Simulation summary

intermetallic V9Ir (space group C2/m), (010) face, 6.3 Å thick layer
functional: DFT-r2SCAN
WF: 4.9 eV